DFT results

the product complex of the gas-phase ligand exchange Mo(CH2CHCH2)Cp(CO)2 + AlH3 → MoHCp(CO)2 + AlH2(CH2CHCH2) (singlet) was studied in ωB97M-V//ωB97X-D3(BJ) (remark: not checked against measurements), where its enthalpy at 298 K relative to the separated reactants equals -115.7 kJ/mol.
the HfCl₄···HOSiH₂OSiH₂OH reactant complex on the gas-phase pathway to Hf(OSiH₂OSiH₂OH)Cl₃ + HCl (singlet; path: direct proton transfer from the second OH; second reactant: a molecular model of a pair of neighbouring silanols; surface modeled: silica) was studied in r2SCAN-D4//ωB97X-D3(BJ) (remark: not checked against measurements), where its enthalpy at 298 K relative to the separated reactants equals -113.8 kJ/mol.